Compound	Space group	System	Method	Remark	Result
CdIn2SiO6	R-3	-	DFT (PBEsol)	-	lowest optical phonon at the zone centre (negative if imaginary) 96.29 cm⁻¹; mean electronic relative permittivity 4.839; mean lattice thermal conductivity at 300 K 5.779 W/(m K); lattice thermal conductivity across the c axis at 300 K 5.522 W/(m K); lattice thermal conductivity along the c axis at 300 K 6.292 W/(m K); mean lattice thermal conductivity at 300 K with a single isotope of each element 5.802 W/(m K)
trigonal Ga2Ag2CaSr	P-3m1	-	HSE12s+SOC	-	density of states within about 0.2 eV of the Fermi level 0.542 states/eV per atom
tetragonal Al2AgPd	P4/mmm	-	v2-sregTM	-	density of states within about 0.2 eV of the Fermi level 0.218 states/eV per atom; mean Fermi velocity 11.37 10⁵ m/s
monoclinic GaSrH5	P21	-	r2SCAN meta-GGA	without LO-TO splitting	highest zone-center phonon frequency 1988 cm⁻¹
TaW4Mo	P-3m1	-	MACE-MPA-0 (machine-learned potential)	-	elastic constant C44 149.3 GPa; Poisson's ratio (Hill average) 0.327; longitudinal speed of sound in a polycrystal 5.486 km/s; transverse speed of sound in a polycrystal 2.784 km/s; elastic Debye temperature 366.1 K
RuAgZnSn	F-43m	on the lattice of RuRhZnSn	DFT (PBEsol)	doubtful: differences from other cells or methods may come from unequal k-meshes, smearings or other settings	lowest optical phonon at the zone centre (negative if imaginary) 148.7 cm⁻¹
tetragonal In2MgGeN4	I-42m	-1.5% isotropic strain within the (100) plane	r2SCAN meta-GGA	-	computed smallest direct gap 1.246 eV
trigonal Sn3S2Se4	P3m1	-0.5% uniaxial strain parallel to [0001]	SevenNet-l3i5+D3(BJ) (machine-learned potential)	-	energy relative to the unstrained cell 0.041 meV/atom; uniaxial stress, positive in tension -0.107 GPa